First-principles data

GGA-PBEsol gives cobalt distannide (space group I4/mcm) (+3% strain along the [110] axis, no transverse cell relaxation) (remark: without LO-TO splitting) a highest-frequency Γ mode without LO–TO splitting of 218 cm^-1.

MACE-MPA-0 (machine-learned potential) gives YGa2Ge2 (space group P-3m1) a lowest optical phonon frequency at Γ (imaginary shown as negative) of 68.29 cm^-1.

DD-r2SCANH gives Cs3KRb2Au3Cl3 (space group Cm) a theoretical bandgap energy of 4.54 eV.

WC predicts that ordered PbS0.2Se0.6Te0.2 (space group I4mm) (under uniaxial strain of -0.75% in the [001] direction) has a theoretical direct gap E_g,dir of 0.238 eV.

r²SCAN gives SnHgBe2Te4 (space group P3m1) a heat of formation of -0.19 eV/atom.

vdW-DF predicts that TiRu3O8 (space group Immm) has a density of electronic states g(E) within roughly 0.4 eV on either side of the Fermi level of 0.617 states/eV per atom.

BEEF-vdW predicts that TaVSi2SbP (space group P4mm) has a density of electronic states g(E) within roughly 0.4 eV on either side of the Fermi level of 0.326 states/eV per atom and an energy relative to the composition-weighted average of TaVSi2Sb2 and TaVSi2P2 in their P4mm forms of 99.08 meV per atom.

r²SCAN predicts that Li2BaSnO4 (space group I-42m) has a heat of formation of -2.21 eV/atom.

r2SCAN+SOC gives ScTa3Zr2 (space group P-62m) a heat of formation of 0.24 eV/atom.

PET-OMat-S (machine-learned potential) gives La2Ni (space group I4/mcm) a mean atomic volume of 26.6 A^3/atom.

PET-MAD-S 1.6 (machine-learned potential) predicts that ordered Mg0.4Cd0.6S0.8Se0.2 (space group Imm2) has a heat of formation of -1.14 eV/atom.

HSE gives MgVGe (space group P4/nmm) (at 6 GPa) a mean atomic volume of 15.6 A^3/atom.

HSE gives Mo3Se3S2Te (space group P1) (in the Hf3Se3S2Te lattice) a theoretical bandgap energy of 1.03 eV.

MS-PBEl gives Ta4Nb3 (space group I4/mmm) a mean atomic volume of 17.8 A^3/atom.

r2SCAN+rVV10 gives Pb2SiC3 (space group P3m1) (remark: doubtful: it includes the strain energy of another functional's geometry) a heat of formation of 1.14 eV/atom.

HSE gives PtAu2Al (space group I-4m2) a lowest optical phonon frequency at Γ (imaginary shown as negative) of 55.37 cm^-1.

PET-OMat-S (machine-learned potential) gives Pb4CdSTe4 (space group R3m) (strained +1.2% in shear between [11-20] and [1-100]) a lowest optical phonon frequency at Γ (imaginary shown as negative) of 18.36 cm^-1.

r²SCAN predicts that InGa2P2Sb (space group Cm) has a mean atomic volume of 24.6 A^3/atom.

MACE-MPA-0 (machine-learned potential) gives ordered Mg0.5Cd0.5S (space group R3m) a heat of formation of -1.03 eV/atom.

optB86b-vdW gives SrMgPdGe2 (space group F222) a mean atomic volume of 20.7 A^3/atom.

GGA-PBEsol gives HfSi2GeO8 (space group Immm) an orientationally averaged effective hole mass (harmonic average) of 1.534 m_0, a G_H of 135.8 GPa, an E_Hill of 345.3 GPa, a Voigt-Reuss-Hill Poisson ratio ν_VRH of 0.271 and a longitudinal wave velocity of the polycrystalline aggregate of 8.232 km s⁻¹.

DFT-LDA gives LiYTe2 (space group R3m) an electron effective mass m* of 2.10 m_0.

HSE06+D3(BJ) gives Sc3VO4Cl4 (space group Fmm2) a theoretical bandgap energy of 3.32 eV.

PBEsol0 gives RbSrCaO6I (space group R3) (at 5 GPa) a theoretical bandgap energy of 5.91 eV.